Calculated properties

[PBEsol + Boltzmann transport with a constant relaxation time] hexagonal Al3C5Zr3 in P6_3/mmc, #194, r2SCAN structure (remark: the same calculation in r2SCAN missed its lab check on Hall coefficients for a constant mean free path; so anisotropic that a polycrystal's value can lie far from the mean; numerically unsure, as it hardly conducts in one direction): ordinary weak-field Hall coefficient at 295 K (negative if electron-like) (field along a) = -6.53 ×10⁻¹⁰ m³/C, ordinary weak-field Hall coefficient at 295 K (negative if electron-like) (field along c) = -5.14 ×10⁻¹⁰ m³/C, ordinary weak-field Hall coefficient at 295 K (negative if electron-like) (averaged over directions) = -6.06 ×10⁻¹⁰ m³/C
[r2SCAN meta-GGA] SiC in F-43m, Sb on Si's site at the antiphase boundary on (110), after sliding sideways from the ideal structure, charge +1: distance from Sb to its nearest atom (on the site nearest the fault plane) = 2.052 Å, distance from Sb to its nearest atom (far from the fault) = 2.059 Å
[HSE06 on r2SCAN geometries] a-In-Ga-O (cation ratio In:Ga = 3:1), In atom (bonded to 5 O; 3.90 Å from the defect) at an O vacancy (charge +2; the missing O was bonded to 1 In and 2 Ga; nearest metals Ga at 2.1 Å, In at 2.3 Å, Ga at 2.8 Å, In at 3.4 Å and Ga at 3.4 Å) (remark: such values missed their lab check, which had only other elements; a learned potential made the glass; includes a lasting rearrangement of the glass; the sign means little, as η is near 1): quadrupole coupling C_Q of ¹¹⁵In = -174 MHz
[r2SCAN on r2SCAN+rVV10 geometries] α-cristobalite SiO2(101) surface with 4.9 single silanol groups per nm², C atom (in a molecule with no bond to the surface; bonded to 2 H, O and C) of intact adsorbed SiMe3(OEt), coverage 0.61 per nm²: Bader charge of C (ground state) = 0.52 e, Bader charge of C (with the core hole, counting its charge) = -0.59 e, adsorbate's gain of Bader electrons with the core hole (which overstates the charge transfer) = 0.05
[HSE06 on r2SCAN geometries] melt-quenched amorphous InGaZnO4 (quench rate 270 K/ps), O atom (bonded to 1 In and 3 Ga; 3.72 Å from the defect) at interstitial H (charge +1; as a hydroxyl; nearest metals Ga at 2.4 Å, Zn at 2.5 Å, Zn at 2.6 Å, In at 2.9 Å and Zn at 2.9 Å) (remark: such values missed their lab check; a learned potential made the glass; includes a lasting rearrangement of the glass): quadrupole coupling C_Q of ¹⁷O = -2.80 MHz
[optB88-vdW//r2SCAN+rVV10] amorphous MoO3 slab with a surface OH density of 4.1 per nm², modeling the native oxide on molybdenum, tetrakis(dimethylamido)hafnium adsorbed on a full inhibitor layer of ethanol (bound by EtOH + OH* → C2H5O* + H2O; 3.4 per nm²), 1.46 nm² cell (remark: not checked against measurements; includes a rearrangement of the surface; its electronic state is in doubt; one patch of a glass that a learned potential made): molecular adsorption energy (negative if bound) = -1.87 eV
[rev-vdW-DF2] CH3CH(CH3)CH2CH(CH3)CH3 adsorbed on Ru(10-15) (remark: this method missed its lab check): adsorption energy (negative if bound) = -1.08 eV, formation energy (against CH4(g) and H2(g)) = 2.66 eV
[ωB97M-V with measured sublimation enthalpies] reaction Rh(hfac)(CO)2(g) + 1/2 Si2H6(g) → Rh(s) + SiH3OC(CF3)(CHC(CF3)(O))(g) + 2 CO(g), hfac: hexafluoroacetylacetonate (remark: this method missed its lab check): reaction enthalpy at 298 K = -0.39 eV
[transition-state theory on HSE06-D3(BJ)//r2SCAN+rVV10] hydroxylated monoclinic HfO2(-111) with 2.3 terminal and 2.3 bridging OH/nm², reaction O-H* + Ti(OiPr)4 → O-Ti(OiPr)3* + iPrOH (first ligand exchange), 1.31 nm² cell (remark: r2SCAN+rVV10 missed its lab check on barriers): log10 of the rate constant of crossing the barrier in s⁻¹ (from the adsorbed state, 100 °C) = 3.8, log10 of the rate constant of crossing the barrier in s⁻¹ (from the adsorbed state, 200 °C) = 5.7, log10 of the rate constant of crossing the barrier in s⁻¹ (from the adsorbed state, 300 °C) = 7.0, log10 of the rate constant of crossing the barrier in s⁻¹ (from the adsorbed state, 400 °C) = 7.9
[r2SCAN on r2SCAN+rVV10 geometries] pristine iridium (111) substrate, surface Ir atom (bonded to 9 Ir, and to Ru of the adsorbate; 0.1 Å above the adsorbate-free surface's top heavy atom; one of 3 alike) beside the adsorbed product of the step RuCp2 → Ru(C5H5)* + C5H5*, coverage 0.98 per nm² (remark: the product may have lower forms): Bader charge of Ir (ground state) = -0.13 e, Bader charge of Ir (with the core hole, counting its charge) = -0.29 e
[ωB97M-V/SMD//B3LYP-D4] Si-O scission intermediate (SiO2 model cluster: Si(OH)3-OSiF3, etchant: H3PO4, solvent: water), 3 further explicit waters, etchant at 1 mol/L, associative path; at this point: adduct: Si-O Wiberg bond order (bond to the leaving group) = 0.51, intrinsic atomic orbital charge on the central Si = 1.88 e, intrinsic atomic orbital charge on the leaving O = -1.04 e
[r2SCAN meta-GGA] cubic TiC (titanium carbide) in Fm-3m, #225, migration of the hydrogen interstitial (remark: not checked against measurements): migration barrier for diffusion in three dimensions (without zero-point energy) = 0.59 eV, migration barrier for diffusion in three dimensions (with zero-point energy) = 0.38 eV